Calculated properties

When manganese hexafluorozirconate (MnZrF₆) in Fm3̄m (with the lattice vectors of MnTiF₆) is calculated with PBEsol+DMFT, the largest long-lived d-shell local moment in the paramagnetic state is 4.883 μ_B and the maximum instantaneous local moment of a d shell is 4.894 μ_B.
We ran PBEsol+DMFT on TiZnIn₂ in P4/mmm and found that its largest long-lived d-shell local moment in the paramagnetic state is 0.176 μ_B, its maximum instantaneous local moment of a d shell is 1.707 μ_B and its mass enhancement m*/m is 1.196.
When ordered V₃Mo₀.₅W₁.₅ in Amm2 (with the lattice vectors of Nb₆MoW₃) is calculated with PBEsol+DMFT, the largest long-lived d-shell local moment in the paramagnetic state is 0.454 μ_B, the maximum instantaneous local moment of a d shell is 1.976 μ_B and the mass enhancement m*/m is 1.319.
We ran PBEsol+DMFT on Pd₃Cd in R3̄m and found that its largest long-lived d-shell local moment in the paramagnetic state is 0.044 μ_B, its maximum instantaneous local moment of a d shell is 0.557 μ_B and its mass enhancement m*/m is 1.069.
We ran PBEsol+DMFT on ordered Ta₀.₅Nb₀.₅Pd in P4/mmm and found that its largest long-lived d-shell local moment in the paramagnetic state is 0.149 μ_B, its maximum instantaneous local moment of a d shell is 1.754 μ_B and its mass enhancement m*/m is 1.079.
When Ta2CrMn2Fe in C2/m is calculated with PBEsol+DMFT, the largest long-lived d-shell local moment in the paramagnetic state is 0.896 μ_B, the maximum instantaneous local moment of a d shell is 2.216 μ_B and the mass enhancement m*/m is 1.726.
When ordered Zr₀.₅Ti₀.₅Se₂ in P2/m is calculated with PBEsol+DMFT, the largest long-lived d-shell local moment in the paramagnetic state is 0.066 μ_B, the maximum instantaneous local moment of a d shell is 1.453 μ_B and the mass enhancement m*/m is 1.053.
We ran PBEsol+DMFT on ZnFeP₂O₇ in P1 and found that its largest long-lived d-shell local moment in the paramagnetic state is 3.863 μ_B and its maximum instantaneous local moment of a d shell is 3.881 μ_B.
When MoPAs in Cmc2₁ (-2.25% (001) biaxial strain) is calculated with PBEsol+DMFT, the largest long-lived d-shell local moment in the paramagnetic state is 0.000 μ_B, the maximum instantaneous local moment of a d shell is 1.702 μ_B and the mass enhancement m*/m is 1.084.
We ran PBEsol+DMFT on Rb₂NbSeBrCl₄ in I4mm and found that its largest long-lived d-shell local moment in the paramagnetic state is 0.000 μ_B and its maximum instantaneous local moment of a d shell is 1.566 μ_B.
When FeAu₂Sb in I4/mmm is calculated with PBEsol+DMFT (remark: not the ground state), the largest long-lived d-shell local moment in the paramagnetic state is 2.537 μ_B and the maximum instantaneous local moment of a d shell is 2.695 μ_B.
We ran PBEsol+DMFT on CoIrSi₄ in R3̄m and found that its largest long-lived d-shell local moment in the paramagnetic state is 0.053 μ_B, its maximum instantaneous local moment of a d shell is 1.281 μ_B and its mass enhancement m*/m is 1.044.
We ran PBEsol+DMFT on LiLu₂RuO₆ in P2₁/c (uniaxial strain ε = -0.8% along [010]) and found that its largest long-lived d-shell local moment in the paramagnetic state is 2.328 μ_B and its maximum instantaneous local moment of a d shell is 2.647 μ_B.
When WNi₃ in I4/mmm is calculated with PBEsol+DMFT, the largest long-lived d-shell local moment in the paramagnetic state is 0.055 μ_B, the maximum instantaneous local moment of a d shell is 1.051 μ_B and the mass enhancement m*/m is 1.171.
When CoSi2Al6 in P-62m is calculated with PBEsol+DMFT, the largest long-lived d-shell local moment in the paramagnetic state is 0.000 μ_B, the maximum instantaneous local moment of a d shell is 1.300 μ_B and the mass enhancement m*/m is 1.040.
We ran PBEsol+DMFT on W₂RuAl in Cmmm and found that its largest long-lived d-shell local moment in the paramagnetic state is 0.134 μ_B, its maximum instantaneous local moment of a d shell is 1.526 μ_B and its mass enhancement m*/m is 1.073.
When B27-titanium monoboride is calculated with PBEsol+DMFT, the largest long-lived d-shell local moment in the paramagnetic state is 0.097 μ_B, the maximum instantaneous local moment of a d shell is 1.576 μ_B and the mass enhancement m*/m is 1.148.
When WPtRu in P4/nmm (with the lattice vectors of WPtCu) is calculated with PBEsol+DMFT, the largest long-lived d-shell local moment in the paramagnetic state is 0.180 μ_B, the maximum instantaneous local moment of a d shell is 1.574 μ_B and the mass enhancement m*/m is 1.146.
We ran PBEsol+DMFT on YRu2Zn2C in P4/mmm and found that its largest long-lived d-shell local moment in the paramagnetic state is 0.069 μ_B, its maximum instantaneous local moment of a d shell is 1.461 μ_B and its mass enhancement m*/m is 1.086.
When FeZn2 in Cmcm is calculated with PBEsol+DMFT, the largest long-lived d-shell local moment in the paramagnetic state is 1.846 μ_B, the maximum instantaneous local moment of a d shell is 2.316 μ_B and the mass enhancement m*/m is 4.488.
When Ba₂Cr₂OSe₂F₂ in I4/mmm is calculated with PBEsol+DMFT (remark: not the ground state), the largest long-lived d-shell local moment in the paramagnetic state is 3.873 μ_B and the maximum instantaneous local moment of a d shell is 3.933 μ_B.
We ran PBEsol+DMFT on RhPtZnSn in Pmmm and found that its largest long-lived d-shell local moment in the paramagnetic state is 0.046 μ_B, its maximum instantaneous local moment of a d shell is 1.103 μ_B and its mass enhancement m*/m is 1.050.
When In2MnZnF6 in Fm-3m (+2% biaxial strain in the (110) plane) is calculated with PBEsol+DMFT, the largest long-lived d-shell local moment in the paramagnetic state is 4.916 μ_B and the maximum instantaneous local moment of a d shell is 4.924 μ_B.
When Mn₄ZnGa₃Ge₄ in Amm2 is calculated with PBEsol+DMFT (remark: doubtful: the result may owe much to the strain of another method's geometry), the largest long-lived d-shell local moment in the paramagnetic state is 2.517 μ_B and the maximum instantaneous local moment of a d shell is 2.963 μ_B.